Calculated properties

When an O atom (bonded to 1 In, 1 Ga and 1 Zn; 1.99 Å from the defect) at interstitial H (charge +1; as a hydroxyl; nearest metals Zn at 2.4 Å, Zn at 2.4 Å, Ga at 2.7 Å, In at 2.9 Å and Zn at 3.4 Å) in low-density a-InGaZnO₄ model with ρ = 4.75 g·cm⁻³ is calculated with LAK on r2SCAN geometries (remark: such values missed their lab check; a learned potential made the glass), the NQCC C_Q for ¹⁷O is -2.88 MHz.